formula, space group, case, theory, remark, result, experiment
Mg2Pt5Ge, "Pbam, #55", (201) facet, RPBE, -, RPBE adsorption energy of H -0.54 eV, -
CrAl4, "Cm, #8", -, r2SCAN meta-GGA, -, volume 14.8 Å3/atom, -
ErNiAs, P63/mmc, -, r2SCAN meta-GGA, -, ρ 9.50 g/cm^3; E_compound − E_competing phases 28 meV/atom; total DOS at the Fermi energy 0.33 per eV per atom, -
Er2Rh3Ge, "R-3m, #166", -, r2SCAN meta-GGA, -, formation energy from the elements -0.99 eV per atom, -
MgTi2O2(PO4)2, "P2_1/c, #14", -, "the study of doping limits (r2SCAN, against HSE06's band edges)", -, "upper limit of the Fermi level under n-type doping, measured down from the CBM 0.34 eV; p-type Fermi-level pinning energy above the valence-band maximum 1.89 eV", -
SnWO4, Pnna, -, G0W0 with spin-orbit coupling, -, calculated energy band gap 2.52 eV, "band gap 1.7 eV (α, approximate)"
Ni7Ir3, C2/m, (11-2) surface, r2SCAN meta-GGA, -, specific surface energy 2.09 J/m², -
Na3SmCl6, R3, -, r2SCAN meta-GGA, 4f levels left out, calculated lowest direct bandgap 5.78 eV; calculated Eg (with SOC) 5.67 eV, -
Zr7Pd16Ga8Sn, "Fm-3m, #225", -, DFT (PBEsol), -, volume 16.1 Å3/atom, -
HgGa2Te2, "R-3m, #166", -, r2SCAN with spin-orbit coupling, -, Rashba-like share of the spin pattern at the bottom of the conduction band (r2SCAN meta-GGA) 0.00 %; valley splitting at the valence band maximum (r2SCAN) 0.000 meV, -
Cs12Hg11ZnSb12Se36, "Cm, #8", -, HSEsol, -, calculated energy band gap 1.56 eV, -
V3Ru4Si, "R-3m, #166", (12-38) facet, r2SCAN meta-GGA, -, work function Φ 4.21 eV, -
CsPrHgSe3, Cmcm, -, r2SCAN+rVV10, -, ρ 6.06 g/cm^3; E_compound − E_competing phases -14 meV/atom, "density 6.153 g/cm³ (orthorhombic, 153 K, calculated from X-ray cell)"
Y3Mg2Pd3, "P6_3/mcm, #193", -, r2SCAN meta-GGA, -, ρ 6.04 g/cm^3; E_compound − E_competing phases 19 meV/atom; energy of cohesion 4.24 eV per atom; total DOS at the Fermi energy 0.72 per eV per atom, -
Sc2AlTe, Cmcm, -, HSE06 hybrid DFT, -, calculated energy band gap 0.00 eV, -
Heusler Co2TiSi, -, -, r2SCAN meta-GGA, -, transport spin polarization (negative if minority spins dominate) 100 %; min. plasma freq. over all directions 2.99 eV; largest principal value of the plasma frequency tensor 2.99 eV; ρλ 25.0 10⁻¹⁶ Ω m²; resistivity times electron mean free path along the axis where the product is smallest 25.0 10⁻¹⁶ Ω m²; ρλ figure of merit along the least favorable axis 25.0 10⁻¹⁶ Ω m², -
tetragonal PbO, -, -, optB86b-vdW, -, ρ 9.11 g/cm^3; E_compound − E_competing phases -191 meV/atom, "density 9.334 g/cm³ (litharge, tetragonal, X-ray)"
LiTi5Te10, "P-1, #2", -, r2SCAN+rVV10, -, rigidity modulus 22 GPa; tensile modulus 53 GPa, -
MgHg2Te3, Cc, -, r2SCAN meta-GGA, -, formation energy from the elements -0.48 eV per atom, -
BaSb2O4, "C2/m, #12", -, r2SCAN+rVV10, -, total magnetic moment per atom 0.00 μB per atom, -
Ca2Pd2Sb, "Fdd2, #43", -, r2SCAN meta-GGA, -, total magnetic moment per atom 0.00 μB per atom, -
Hg4In5Se, R-3m, -, r2SCAN+rVV10, -, calculated energy band gap 0.00 eV, -
Bi15InV16O64, "I-4m2, #119", -, r2SCAN meta-GGA, -, volume 14.2 Å3/atom, -
Ce3Si4, "Immm, #71", -, r2SCAN meta-GGA, -, formation energy from the elements -0.75 eV per atom, -